First-principles data

We ran r²SCAN+rVV10 on SnCuAu2 in #225 and found that its calculated band gap is 0.0 eV. We ran HSE06+D3(BJ) on C30H15IN9 in #1 (at 2 GPa) (remark: doubtful: a missing or small moment may come from starting with too little spin, or none) and found that its calculated band gap is 0.0 eV.